DFT results

crystal & space group & system & functional & result \\
\hline
BiTeF & P6₃mc & - & SevenNet-l3i5+D3(BJ) (machine-learned potential) & atomic volume 26 Å3/atom \\
Sr2Ni2Ru2Si3Ge & C2 & +0.75% biaxial strain in the (001) plane & HSE06 & near-Fermi-level density of states (DOS, window half-width ≈ 0.2 eV) 0.243 states/eV per atom; E_strained − E_unstrained 1.196 meV/atom; mean in-plane stress σ∥ (positive = tensile) 1.392 GPa \\